Computed values

According to DFT-r2SCAN, rhombohedral Al3Zn5Cu2Ni8Ta2 (R3m) has a shear modulus of 48 GPa.
At the r²SCAN+rVV10 level, ScVAsSe2 (P21/m) shows a calculated least direct gap of 0.59 eV.
According to DFT-r2SCAN, triclinic ZrPdO3 (P-1) has a volume of 12.0 Å³ per atom.
At the DFT-r2SCAN level, orthorhombic Al9P (Cmcm) shows a volume of 16.2 Å³ per atom.
According to DFT-r2SCAN, Mg3TeO6 (R-3) has a density of 4.47 g/cm³, an energy above competing phases of -49 meV/atom and a cohesive energy of 4.78 eV/atom. Measurements on Mg3TeO6 (R-3) find a density of 4.47 g/cm³ (rhombohedral Mg3TeO6 type, X-ray density).
According to r²SCAN+rVV10, monoclinic As4Te4 (C2/c) (spin-paired calculation) has a density of 5.41 g/cm³, a cohesive energy of 2.71 eV/atom and a states at Fermi level of 0.036 per eV per atom.
At the r²SCAN+rVV10 level, monoclinic InSbO3 (P21/c) shows an energy above competing phases of 29 meV/atom.
According to the RPA on formation and cohesion (on r²SCAN's orbitals), double perovskite AlSr2SbO6 has a formation energy by the RPA of -2.84 eV per atom and a cohesive energy by the RPA of 5.21 eV per atom.
At the DFT-r2SCAN level, orthorhombic Ir5Fe (Cmmm) shows a density of 20.22 g/cm³, an energy above competing phases of 22 meV/atom, a cohesive energy of 6.78 eV/atom and a states at Fermi level of 0.77 per eV per atom.
According to r²SCAN+rVV10, monoclinic TiKTe2 (Cm) (remark: the magnetic order is undecided) has a largest atomic moment of 0.93 μB, a magnetisation of 0.10 T and a lead of parallel spins over the best other order of 0.0 meV per magnetic atom.
According to r²SCAN+rVV10, orthorhombic SnScBiO5 (Pnma) has a formation energy of -2.25 eV per atom.
According to DFT-r2SCAN, cubic GaOsTh2 (Fm-3m) has a formation energy of -0.20 eV per atom.
At the r²SCAN+U level, orthorhombic CoK2O3 (Cmcm) shows a volume of 18.0 Å³ per atom.
At the DFT-r2SCAN level, triclinic Al6O10 (P-1) shows a magnetic moment of 0.00 μB per atom.
At the DFT-r2SCAN level, monoclinic Ta2NdRbO6 (Pm) shows a volume of 15.1 Å³ per atom.
According to DFT-r2SCAN, orthorhombic Zr2CN4 (Immm) has a magnetic moment of 0.00 μB per atom.